{"compound": "Hf2TiNbN4", "space_group": "No. 74", "system": "ordered Imma structure with 62% unlike-atom pairs", "method": "TPSS", "remark": "doubtful: it includes the strain energy of another functional's geometry", "relative energy vs. P2/m ordering [meV per atom]": 14.90}
{"compound": "ordered PtS0.5Se1.5", "space_group": "No. 6", "system": "ordered Pm structure with 33% unlike-atom pairs", "method": "SevenNet-l3i5 (machine-learned potential)", "remark": "doubtful: it includes the strain energy of another functional's geometry", "relative energy vs. P2/m ordering [meV per atom]": 0.956}
{"compound": "HfTi2N3", "space_group": "P21/m", "method": "GGA-PBEsol", "remark": "doubtful: it includes the strain energy of another functional's geometry", "relative energy vs. P2/m ordering [meV per atom]": -7.748}
{"compound": "ordered YGa0.5Al0.5N2", "space_group": "No. 74", "system": "ordered Imma structure with 62% unlike-atom pairs", "method": "DFT-LDA", "relative energy vs. P2/m ordering [meV per atom]": 73.14}